Simulation summary

Formula	Symmetry	Theory	Result
CdThN2	R-3m	r²SCAN	magnetization M 0.00 μB/atom
LiSr3NbN4	Pnna	r²SCAN	E_form -1.09 eV per atom